At the r2SCAN+rVV10 on rescaled PBEsol geometries level, the surface step with line direction [1-10] on the (110) plane of Ta (Im-3m, no. 229) (unreconstructed, one layer high, from the vicinal (3 3 -2) surface with terraces 4.9 Å wide) (remark: such dipoles came out smaller than the few measured ones) shows a step dipole moment per period (positive if it lowers the work function) of 0.626 D.